Relaxed structures from a DFT study of Cu on Mg's site in MgZn7Se8 (F-43m)

They can include metastable forms and reference structures, such as a clean host or a free molecule. Learned potentials proposed many of the starting structures, and made any amorphous part.

A periodic cell (CuMg3Se32Zn28, charge +1, net moment 2 μB), relaxed in HSE06:
64
Lattice="0 11.4043 0 -11.4043 0 0 0 0 11.4043" pbc="T T T"
Zn -2.818 2.817 0.022
Zn -8.584 8.583 0.021
Zn -2.839 8.562 0.013
Cu -0.024 11.379 0.026
Se -10.001 1.399 1.353
Se -4.264 1.418 1.424
Se -7.166 4.237 1.443
Se -1.418 4.279 1.416
Se -9.981 7.138 1.423
Se -4.243 7.158 1.45
Se -7.123 9.982 1.417
Se -1.393 10.008 1.395
Zn -5.702 2.85 2.843
Zn -0.026 2.822 2.823
Zn -8.552 5.699 2.843
Zn -0.014 8.562 2.839
Zn -8.578 11.376 2.823
Zn -2.841 11.385 2.839
Zn -2.854 5.703 2.853
Zn -5.7 8.545 2.854
Se -7.177 1.45 4.217
Se -9.952 4.224 4.216
Se -1.45 7.159 4.244
Se -4.244 9.949 4.243
Se -1.425 1.417 4.265
Se -4.272 4.273 4.272
Se -7.128 7.127 4.274
Se -9.982 9.977 4.265
Zn -11.4 0 5.696
Zn -8.552 2.85 5.694
Zn -2.846 2.849 5.7
Mg -11.4 5.702 5.7
Zn -5.702 5.697 5.699
Zn -2.857 8.544 5.698
Zn -8.551 8.555 5.699
Mg -5.7 11.403 5.7
Se -9.972 1.427 7.113
Se -7.123 4.279 7.125
Se -4.276 7.127 7.128
Se -1.419 9.98 7.121
Se -4.217 1.45 7.178
Se -1.444 4.236 7.166
Se -9.951 7.185 7.178
Se -7.165 9.956 7.165
Zn -8.558 0.02 8.555
Zn -11.378 2.843 8.555
Zn -5.696 2.85 8.551
Zn -8.551 5.706 8.551
Zn -2.847 5.699 8.55
Zn -5.701 8.554 8.551
Zn -0.026 8.577 8.576
Zn -2.824 11.374 8.575
Se -7.116 1.426 9.972
Se -1.34 1.388 9.998
Se -4.214 4.222 9.953
Se -9.974 4.284 9.974
Se -1.425 7.138 9.981
Se -7.179 7.187 9.952
Se -4.264 9.977 9.983
Se -10.015 10.062 10
Zn -5.697 0.001 11.399
Zn -8.559 2.841 11.381
Zn -11.399 5.706 11.398
Mg -5.7 5.702 11.398

A periodic cell (CuMg3Se32Zn28, charge +3), relaxed in HSE06:
64
Lattice="0 11.4043 0 -11.4043 0 0 0 0 11.4043" pbc="T T T"
Zn -2.829 2.81 0.017
Zn -8.596 8.576 0.017
Zn -2.847 8.558 0.017
Cu -0.013 11.392 0.009
Se -10.015 1.391 1.346
Se -4.266 1.41 1.416
Se -7.178 4.227 1.438
Se -1.427 4.272 1.408
Se -9.995 7.139 1.417
Se -4.247 7.158 1.448
Se -7.134 9.979 1.409
Se -1.379 10.027 1.364
Zn -5.716 2.838 2.842
Zn -0.035 2.815 2.822
Zn -8.568 5.689 2.842
Zn -0.032 8.557 2.835
Zn -8.591 11.371 2.822
Zn -2.848 11.373 2.835
Zn -2.867 5.698 2.853
Zn -5.708 8.538 2.853
Se -7.188 1.446 4.21
Se -9.96 4.217 4.21
Se -1.461 7.159 4.234
Se -4.245 9.944 4.234
Se -1.43 1.409 4.257
Se -4.28 4.264 4.267
Se -7.142 7.126 4.267
Se -9.996 9.975 4.256
Zn -8.564 2.841 5.689
Zn -2.857 2.838 5.703
Zn -5.72 5.686 5.699
Mg -0.017 5.696 5.696
Zn -8.568 8.548 5.703
Zn -2.869 8.536 5.692
Mg -5.709 11.389 5.696
Zn -0.007 11.399 5.698
Se -9.983 1.424 7.11
Se -7.133 4.272 7.122
Se -4.283 7.122 7.123
Se -1.427 9.979 7.118
Se -4.224 1.446 7.175
Se -1.454 4.227 7.168
Se -9.959 7.181 7.176
Se -7.179 9.952 7.168
Zn -2.859 5.691 8.549
Zn -5.714 8.548 8.55
Zn -8.579 0.012 8.559
Zn -11.393 2.828 8.559
Zn -5.704 2.839 8.551
Zn -8.565 5.702 8.551
Zn -0.034 8.573 8.576
Zn -2.831 11.372 8.577
Se -4.218 4.216 9.944
Se -7.189 7.188 9.944
Se -7.129 1.419 9.967
Se -1.348 1.381 10.002
Se -9.986 4.278 9.967
Se -1.429 7.138 9.981
Se -4.267 9.977 9.981
Se -10.025 10.056 10.002
Zn -8.576 2.831 11.38
Mg -5.707 5.698 11.398
Zn -0.006 5.695 11.393
Zn -5.71 11.4 11.393

A periodic cell (CuMg3Se32Zn28, charge +2, net moment 1 μB), relaxed in HSE06:
64
Lattice="0 11.4043 0 -11.4043 0 0 0 0 11.4043" pbc="T T T"
Zn -2.822 2.819 0.021
Zn -8.583 8.58 0.02
Zn -2.843 8.557 0.012
Cu -0.022 11.381 0.027
Se -10.001 1.4 1.346
Se -4.263 1.421 1.426
Se -7.166 4.237 1.444
Se -1.417 4.282 1.418
Se -9.979 7.139 1.425
Se -7.12 9.983 1.417
Se -1.39 10.011 1.396
Se -4.238 7.163 1.456
Zn -5.707 2.846 2.844
Zn -0.029 2.821 2.819
Zn -8.555 5.694 2.844
Zn -0.018 8.556 2.837
Zn -8.579 11.372 2.819
Zn -2.846 11.382 2.837
Zn -2.856 5.702 2.854
Zn -5.7 8.544 2.855
Se -7.179 1.448 4.215
Se -9.952 4.222 4.214
Se -1.45 7.162 4.245
Se -4.24 9.95 4.244
Se -1.423 1.419 4.266
Se -4.27 4.274 4.274
Se -7.126 7.13 4.275
Se -9.982 9.978 4.266
Zn -8.553 2.847 5.69
Zn -2.849 2.846 5.701
Mg -11.4 5.701 5.7
Zn -5.707 5.692 5.697
Zn -2.858 8.543 5.696
Zn -8.554 8.551 5.7
Mg -5.7 11.402 5.7
Zn 0 11.4 5.694
Se -9.971 1.428 7.114
Se -7.122 4.28 7.124
Se -4.273 7.129 7.128
Se -1.417 9.983 7.123
Se -4.212 1.451 7.182
Se -1.443 4.237 7.169
Se -9.949 7.19 7.182
Se -7.164 9.957 7.168
Zn -5.694 2.85 8.547
Zn -8.551 5.707 8.547
Zn -2.85 5.697 8.548
Zn -5.705 8.551 8.548
Zn -8.56 0.018 8.555
Zn -11.382 2.841 8.554
Zn -0.027 8.577 8.576
Zn -2.824 11.372 8.576
Se -7.112 1.428 9.972
Se -1.337 1.393 10.005
Se -4.211 4.223 9.952
Se -9.972 4.29 9.974
Se -1.422 7.141 9.985
Se -7.178 7.19 9.952
Se -4.261 9.979 9.986
Se -10.01 10.066 10.007
Zn -8.559 2.841 11.374
Zn -11.402 5.702 11.396
Mg -5.699 5.702 11.399
Zn -5.7 11.402 11.397

A periodic cell (CuMg3Se32Zn28, charge -1), relaxed in DD-RSH-CAM:
64
Lattice="0 11.4043 0 -11.4043 0 0 0 0 11.4043" pbc="T T T"
Zn -8.583 2.817 0.031
Zn -2.815 8.585 0.027
Se -9.993 1.409 1.411
Se -4.27 1.429 1.426
Se -7.146 4.257 1.438
Se -1.429 4.274 1.426
Se -9.971 7.131 1.425
Se -4.248 7.154 1.442
Se -7.127 9.971 1.426
Se -1.402 9.999 1.4
Zn -8.582 0.026 2.817
Zn -11.376 2.818 2.818
Zn -5.704 2.849 2.846
Zn -8.553 5.697 2.846
Zn -2.848 5.704 2.848
Zn -5.7 8.552 2.848
Zn -0.028 8.586 2.815
Zn -2.817 11.37 2.815
Se -7.15 1.445 4.249
Se -9.956 4.251 4.249
Se -1.442 7.155 4.248
Se -4.249 9.957 4.248
Se -1.428 1.428 4.27
Se -4.274 4.277 4.273
Se -7.124 7.126 4.275
Se -9.97 9.974 4.27
Mg -5.696 0.002 5.695
Zn -8.556 2.845 5.7
Zn -2.847 2.849 5.704
Mg -11.398 5.707 5.696
Zn -5.702 5.698 5.701
Zn -8.551 8.553 5.703
Zn -2.85 8.552 5.698
Zn 0.001 11.401 5.7
Se -9.971 1.427 7.129
Se -4.25 1.445 7.15
Se -7.126 4.276 7.126
Se -1.439 4.256 7.146
Se -4.276 7.126 7.122
Se -9.956 7.152 7.149
Se -7.144 9.961 7.144
Se -1.428 9.971 7.126
Zn -2.818 0.026 8.582
Zn -5.701 2.845 8.555
Zn -0.031 2.816 8.582
Zn -8.555 5.701 8.555
Zn -2.848 5.697 8.551
Zn -11.373 8.583 8.583
Zn -5.703 8.553 8.551
Zn -8.584 11.366 8.583
Se -7.13 1.427 9.97
Se -1.41 1.408 9.992
Se -9.972 4.271 9.971
Se -4.25 4.252 9.954
Se -1.426 7.13 9.969
Se -7.149 7.152 9.955
Se -9.995 9.992 9.994
Se -4.27 9.974 9.97
Cu -11.402 0.002 11.402
Zn -2.82 2.818 11.372
Mg -5.695 5.707 11.396
Zn 0.001 5.701 11.402
Zn -8.584 8.582 11.372
Zn -5.701 11.401 11.402

A periodic cell (CuMg3Se32Zn28, net moment 1 μB), relaxed in DD-RSH-CAM with forces of up to 0.14 eV/Å left:
64
Lattice="0 11.4043 0 -11.4043 0 0 0 0 11.4043" pbc="T T T"
Zn -2.866 2.862 0.006
Zn -8.539 8.535 0.008
Se -9.978 1.421 1.35
Se -4.285 1.428 1.417
Se -7.155 4.246 1.431
Se -1.424 4.284 1.418
Se -9.972 7.116 1.418
Se -4.252 7.148 1.445
Se -7.115 9.975 1.419
Se -1.43 9.972 1.4
Zn -5.716 2.846 2.842
Zn -0.006 2.821 2.802
Zn -8.556 5.683 2.843
Zn -0.005 8.557 2.823
Zn -8.58 11.393 2.801
Zn -2.845 11.398 2.825
Zn -2.852 5.7 2.853
Zn -5.699 8.546 2.855
Se -7.176 1.437 4.22
Se -9.965 4.226 4.223
Se -1.445 7.158 4.243
Se -4.242 9.957 4.244
Se -1.422 1.424 4.259
Se -4.278 4.269 4.266
Se -7.131 7.12 4.264
Se -9.977 9.976 4.259
Zn -11.396 0.002 5.691
Mg -5.701 0.017 5.686
Zn -8.565 2.836 5.685
Zn -2.844 2.85 5.692
Mg -11.383 5.704 5.687
Zn -5.702 5.698 5.689
Zn -8.549 8.555 5.692
Zn -2.843 8.557 5.706
Se -9.98 1.422 7.126
Se -7.13 4.269 7.1
Se -1.438 4.252 7.139
Se -4.272 7.127 7.115
Se -7.15 9.962 7.141
Se -1.413 9.987 7.129
Se -4.236 1.449 7.152
Se -9.95 7.167 7.154
Zn -5.7 2.853 8.533
Zn -8.544 5.701 8.53
Zn -2.844 5.701 8.538
Zn -5.699 8.555 8.536
Zn -2.831 0.006 8.57
Zn 0 2.848 8.557
Zn -11.394 8.57 8.571
Zn -8.554 11.402 8.559
Se -4.249 4.251 9.935
Se -7.151 7.154 9.935
Se -7.111 1.425 9.963
Se -1.426 1.455 9.997
Se -9.974 4.29 9.96
Se -1.421 7.128 9.965
Se -9.946 9.975 9.998
Se -4.272 9.977 9.964
Cu -11.391 0.01 11.374
Zn -8.549 2.852 11.368
Zn -11.4 5.701 11.392
Mg -5.702 5.701 11.388
Zn -2.852 8.546 11.398
Zn -5.699 11.401 11.393

A periodic cell (CuMg3Se32Zn28, charge +1, net moment 2 μB), relaxed in DD-RSH-CAM:
64
Lattice="0 11.4043 0 -11.4043 0 0 0 0 11.4043" pbc="T T T"
Zn -8.567 2.833 0.001
Zn -2.841 8.56 0.005
Se -9.976 1.42 1.423
Se -4.263 1.422 1.42
Se -7.15 4.251 1.439
Se -1.416 4.272 1.419
Se -9.98 7.139 1.42
Se -4.243 7.157 1.446
Se -7.127 9.984 1.421
Se -1.416 9.988 1.429
Zn -5.701 2.847 2.837
Zn -0.002 2.833 2.836
Zn -8.555 5.698 2.836
Zn -2.852 5.694 2.843
Zn -5.706 8.546 2.844
Zn -0.006 8.556 2.844
Zn -8.564 11.396 2.838
Zn -2.847 11.395 2.845
Se -7.15 1.452 4.238
Se -9.951 4.251 4.238
Se -1.446 7.152 4.245
Se -4.25 9.954 4.246
Se -1.421 1.426 4.272
Se -4.271 4.275 4.274
Se -7.128 7.129 4.274
Se -9.974 9.98 4.273
Mg -5.699 0.003 5.702
Zn -8.551 2.85 5.689
Zn -2.848 2.846 5.702
Mg -11.397 5.704 5.702
Zn -5.705 5.695 5.698
Zn -2.856 8.543 5.695
Zn -8.555 8.551 5.703
Zn 0.001 11.401 5.696
Se -9.97 1.432 7.115
Se -7.123 4.278 7.128
Se -4.272 7.128 7.133
Se -1.423 9.979 7.116
Se -4.233 1.45 7.164
Se -1.437 4.245 7.159
Se -9.953 7.17 7.168
Se -7.157 9.963 7.161
Zn -8.565 0.009 8.556
Zn -11.394 2.835 8.557
Zn -5.697 2.847 8.553
Zn -8.554 5.703 8.553
Zn -2.848 5.691 8.553
Zn -5.709 8.551 8.552
Zn -0.013 8.567 8.562
Zn -2.838 11.388 8.559
Se -7.125 1.43 9.979
Se -1.385 1.395 9.973
Se -4.229 4.235 9.958
Se -9.972 4.275 9.979
Se -1.421 7.135 9.982
Se -7.169 7.174 9.958
Se -10.005 10.022 9.977
Se -4.268 9.98 9.981
Zn -2.82 2.816 11.396
Mg -5.698 5.704 11.389
Zn 0.001 5.697 11.399
Zn -8.584 8.582 11.399
Zn -5.704 11.401 11.399
Cu -0.005 11.394 11.389

A periodic cell (CuMg3Se32Zn28, charge +3), relaxed in DD-RSH-CAM:
64
Lattice="0 11.4043 0 -11.4043 0 0 0 0 11.4043" pbc="T T T"
Zn -2.833 2.814 0.02
Zn -8.591 8.572 0.02
Zn -2.852 8.553 0.023
Cu -0.009 11.395 0.005
Se -10.004 1.402 1.355
Se -4.266 1.409 1.418
Se -7.167 4.238 1.433
Se -1.428 4.276 1.412
Se -9.997 7.139 1.418
Se -4.259 7.146 1.443
Se -7.13 9.977 1.412
Se -1.383 10.022 1.369
Zn -5.714 2.838 2.842
Zn -0.037 2.82 2.828
Zn -8.567 5.691 2.842
Zn -0.038 8.551 2.841
Zn -8.585 11.369 2.828
Zn -2.854 11.367 2.841
Zn -2.87 5.699 2.855
Zn -5.707 8.535 2.855
Se -7.178 1.442 4.22
Se -9.964 4.227 4.221
Se -1.457 7.147 4.246
Se -4.258 9.948 4.246
Se -1.432 1.409 4.257
Se -4.28 4.264 4.268
Se -7.142 7.125 4.268
Se -9.997 9.973 4.257
Zn -8.563 2.843 5.69
Zn -2.858 2.839 5.702
Zn -5.72 5.686 5.699
Mg -0.016 5.696 5.697
Zn -8.567 8.548 5.702
Zn -2.871 8.534 5.691
Mg -5.709 11.389 5.696
Zn -0.007 11.398 5.698
Se -9.981 1.425 7.107
Se -7.133 4.272 7.122
Se -4.284 7.121 7.123
Se -1.43 9.976 7.114
Se -4.233 1.441 7.167
Se -1.449 4.236 7.158
Se -9.964 7.172 7.167
Se -7.169 9.957 7.158
Zn -5.705 2.84 8.549
Zn -8.564 5.701 8.549
Zn -2.86 5.692 8.548
Zn -5.713 8.547 8.548
Zn -8.572 0.016 8.551
Zn -11.389 2.835 8.551
Zn -0.038 8.568 8.571
Zn -2.836 11.369 8.572
Se -4.227 4.224 9.949
Se -7.181 7.179 9.948
Se -7.126 1.421 9.966
Se -1.356 1.39 9.99
Se -9.984 4.281 9.966
Se -1.432 7.137 9.982
Se -10.016 10.048 9.99
Se -4.268 9.974 9.982
Zn -8.569 2.837 11.377
Mg -5.707 5.698 11.397
Zn -0.007 5.695 11.393
Zn -5.71 11.399 11.393

A periodic cell (CuMg3Se32Zn28, charge +3), relaxed in DD-RSH-CAM:
64
Lattice="0 11.4043 0 -11.4043 0 0 0 0 11.4043" pbc="T T T"
Zn -2.854 8.552 0.007
Se -9.987 1.421 1.417
Se -4.268 1.418 1.415
Se -7.16 4.246 1.435
Se -1.426 4.269 1.414
Se -9.987 7.137 1.415
Se -4.251 7.154 1.442
Se -7.137 9.98 1.414
Se -1.419 9.984 1.421
Zn -5.715 2.839 2.836
Zn -0.017 2.829 2.836
Zn -8.567 5.69 2.836
Zn -2.866 5.688 2.843
Zn -5.718 8.539 2.843
Zn -0.021 8.546 2.845
Zn -8.578 11.389 2.835
Zn -2.859 11.384 2.844
Se -7.16 1.448 4.229
Se -9.957 4.245 4.229
Se -1.457 7.149 4.241
Se -4.256 9.948 4.24
Se -1.431 1.423 4.266
Se -4.279 4.27 4.269
Se -7.135 7.127 4.269
Se -9.983 9.975 4.266
Zn -8.56 2.845 5.683
Zn -2.862 2.838 5.705
Zn -5.719 5.687 5.698
Mg -0.005 5.695 5.7
Zn -8.567 8.544 5.704
Zn -2.87 8.536 5.693
Mg -5.711 11.401 5.7
Zn -0.012 11.393 5.695
Se -9.976 1.429 7.107
Se -7.131 4.274 7.125
Se -4.281 7.125 7.127
Se -1.431 9.975 7.112
Se -4.237 1.445 7.163
Se -1.446 4.239 7.157
Se -9.96 7.168 7.163
Se -7.166 9.959 7.157
Zn -5.705 2.84 8.55
Zn -8.564 5.701 8.55
Zn -8.578 0.001 8.554
Zn -11.403 2.829 8.554
Zn -2.863 5.682 8.551
Zn -5.723 8.544 8.551
Zn -0.024 8.557 8.559
Zn -2.847 11.382 8.56
Se -7.132 1.425 9.973
Se -1.383 1.39 9.971
Se -4.232 4.227 9.953
Se -9.979 4.274 9.972
Se -1.431 7.131 9.975
Se -7.177 7.174 9.953
Se -10.017 10.02 9.971
Se -4.273 9.975 9.976
Zn -8.578 2.828 11.402
Zn -2.829 2.807 11.393
Mg -5.71 5.695 11.383
Zn -0.012 5.69 11.398
Zn -8.599 8.576 11.392
Zn -5.716 11.393 11.399
Cu -0.016 11.39 11.386

A periodic cell (CuMg3Se32Zn28, charge +2, net moment 1 μB), relaxed in DD-RSH-CAM:
64
Lattice="0 11.4043 0 -11.4043 0 0 0 0 11.4043" pbc="T T T"
Zn -8.577 8.577 0.004
Zn -2.847 8.559 0.006
Se -9.963 1.402 1.407
Se -4.264 1.425 1.419
Se -7.153 4.248 1.438
Se -1.413 4.268 1.415
Se -9.979 7.139 1.42
Se -4.239 7.154 1.448
Se -7.115 9.98 1.424
Se -1.421 9.99 1.425
Zn -11.401 2.821 2.825
Zn -5.706 2.846 2.841
Zn -8.559 5.693 2.84
Zn -2.848 5.692 2.847
Zn -0.01 8.558 2.842
Zn -8.558 11.387 2.841
Zn -2.854 11.395 2.847
Zn -5.701 8.541 2.851
Se -7.154 1.452 4.236
Se -9.952 4.242 4.23
Se -1.443 7.154 4.243
Se -4.245 9.952 4.248
Se -1.417 1.424 4.266
Se -4.27 4.275 4.272
Se -7.13 7.128 4.274
Se -9.974 9.979 4.271
Mg -5.703 0 5.701
Zn -8.555 2.848 5.69
Zn -2.845 2.846 5.7
Mg -11.391 5.705 5.701
Zn -5.708 5.693 5.7
Zn -8.558 8.549 5.708
Zn -2.852 8.542 5.698
Zn -0.001 11.401 5.698
Se -9.973 1.433 7.118
Se -7.127 4.279 7.126
Se -4.271 7.129 7.13
Se -1.42 9.982 7.121
Se -4.234 1.454 7.155
Se -1.436 4.249 7.154
Se -9.954 7.176 7.174
Se -7.161 9.964 7.163
Zn -5.694 2.852 8.549
Zn -8.563 0.015 8.56
Zn -0.002 2.832 8.561
Zn -8.557 5.704 8.554
Zn -2.846 5.695 8.553
Zn -5.713 8.549 8.553
Zn -0.006 8.579 8.576
Zn -2.846 11.39 8.556
Se -7.114 1.435 9.973
Se -1.406 1.404 9.968
Se -4.231 4.245 9.954
Se -9.974 4.272 9.976
Se -1.418 7.14 9.982
Se -7.171 7.175 9.957
Se -9.99 10.034 9.996
Se -4.269 9.979 9.976
Zn -8.564 2.833 11.399
Zn -2.831 2.823 11.395
Mg -5.703 5.705 11.392
Zn -0.001 5.695 11.4
Cu -11.399 11.39 11.399
Zn -5.704 11.402 11.4
